Computed values

According to RPBE on r2SCAN geometries, Nb-site Ti in tetragonal niobium trialuminide in I4/mmm (element-rich limits at μi = μi(pure element) or where a vacancy formation energy reaches zero, other compounds neglected) (remark: not checked against measurements) has a Ti impurity formation energy in the Nb-rich limit, referenced to bulk Ti of 0.17 eV and a Ti impurity formation energy in the Al-rich limit, referenced to bulk Ti of -1.50 eV. According to r2SCAN meta-GGA, Ir-site Y in tetragonal iridium dioxide in P4_2/mnm (remark: not checked against measurements) has a solution energy of Y relative to bulk Y and bulk Ir of -5.71 eV. According to RPBE on rescaled r2SCAN geometries, P trapped at a vacancy of Al in AuAl2 in Fm-3m (P next to 4 Au and 6 Al, including the vacancy's formation, P taken from PH3 with release of H2, removed Al referred to the pure element) (remark: not checked against measurements) has a solution energy E_sol excluding zero-point energy of 1.52 eV and an E_sol incl. r2SCAN ZPE of 1.33 eV. At the HSE06 on r2SCAN geometries level, an extra Co atom in amorphous MgAl2O4 (charge 0, mean over cells' lowest sites) (remark: not checked against measurements; a learned potential made the glass) shows a solution energy relative to a free Co atom of -0.66 eV. According to r2SCAN on r2SCAN+rVV10 geometries, one Ar atom in amorphous-phase GeSe (most stable site in a single supercell, center 3.36 Å from the nearest unperturbed host atom, shortest guest–host distance d(Ar–Se) = 3.46 Å) (remark: not checked against measurements; a learned potential made the glass) has a ΔE_sol (free gas → dissolved state, negative if exothermic) of 0.02 eV. According to PBEsol on r2SCAN geometries, Sn_i in amorphous Si4O5N2 (charge q = +1, EF − E_VBM = Eg/2, mean of the per-cell minimum-energy sites) (remark: not checked against measurements; a learned potential made the glass; charge or spin leaves the guest in some cells) has a heat of solution relative to bulk Sn of 1.75 eV and a solution energy relative to a free Sn atom of -1.82 eV. At the optB86b-vdW on r2SCAN geometries level, Si-site Pt in cubic trimolybdenum silicide in Pm-3n (remark: not checked against measurements) shows a solution energy of Pt relative to bulk Pt and bulk Si of 0.77 eV. At the r2SCAN meta-GGA level, Be_i in amorphous Ti47N33O20 (initially placed in the largest voids and relaxed, averaged over sites) (remark: not checked against measurements; a learned potential made the glass; the glass settled further at some sites) shows a heat of solution relative to bulk Be of -0.19 eV. According to r2SCAN+rVV10 on rescaled r2SCAN geometries, the V_Ta–S complex in trigonal tantalum heminitride in P-31m (S at Ta vacancy, 5 Ta and 1 N neighbours, host N displaced off lattice sites, vacancy formation included, S from H2S releasing H2, elemental Ta reference) (remark: not checked against measurements) has a solution energy E_sol excluding zero-point energy of 2.45 eV and an E_sol incl. r2SCAN ZPE of 2.38 eV. At the PBEsol on r2SCAN geometries level, Ge_i in amorphous Ta75Si25 (initially placed in the largest voids and relaxed, averaged over sites) (remark: not checked against measurements; a learned potential made the glass) shows a heat of solution relative to bulk Ge of 0.58 eV. At the r2SCAN meta-GGA level, Li on Hf's site in Hf in P63/mmc (remark: not checked against measurements) shows a heat of solution of Li from bulk lithium of 0.90 eV. According to rev-vdW-DF2 on r2SCAN+rVV10 geometries, one N2 molecule in amorphous SnO2 (at one cell's lowest site, centred 2.13 Å from the nearest atom of the undisturbed glass, closest contact N to Sn 2.26 Å) (remark: not checked against measurements; a learned potential made the glass; for the intact gas, which may also react with the glass) has a ΔE_sol (free gas → dissolved state, negative if exothermic) of 2.19 eV.